According to r²SCAN, hexagonal AuLaSi (space group P6_3/mmc, hexagonal) has a mean density of states in a window of roughly ±0.4 eV centred on EF of 0.485 states/eV per atom.
According to r²SCAN+rVV10, gallium incorporated on the silicon sublattice (GaSi) (site 5 of 5) in trigonal NiCo2HfSi5 (space group P3m1, trigonal) (1 out of 20) has a mean density of states in a window of roughly ±0.4 eV centred on EF of 0.373 states/eV per atom.
According to r²SCAN, lead incorporated on the germanium sublattice (PbGe) in beta-MoGe2 (1 out of 18) (remark: doubtful: the average over energy may be far from the value at the Fermi level itself, and can even change the other way) has a mean density of states in a window of roughly ±0.4 eV centred on EF of 0.214 states/eV per atom.
At the r²SCAN level, Ir substituting for In (6-fold site) in Ni2In3 (space group P-3m1) (1 in 18) shows a mean density of states in a window of roughly ±0.4 eV centred on EF of 0.461 states/eV per atom.
At the r²SCAN level, niobium incorporated on the molybdenum sublattice (NbMo) in rhombohedral ordered W0.875Mo0.125 (space group R-3m, rhombohedral) (1 out of 4) shows a mean density of states in a window of roughly ±0.4 eV centred on EF of 0.463 states/eV per atom.
According to rev-vdW-DF2, a neutral Cu vacancy in Sr2NiCuAs2 (space group P-6m2) (24-atom cell) (remark: doubtful) has a mean density of states in a window of roughly ±0.4 eV centred on EF of 0.514 states/eV per atom.
At the SCAN level, NbNi2Al3 (space group P4/mmm) shows a mean density of states in a window of roughly ±0.4 eV centred on EF of 0.399 states/eV per atom.
According to r²SCAN, indium incorporated on the molybdenum sublattice (InMo) (site 1 of 2) in γ'-MoC (1 out of 16) has a mean density of states in a window of roughly ±0.4 eV centred on EF of 0.420 states/eV per atom.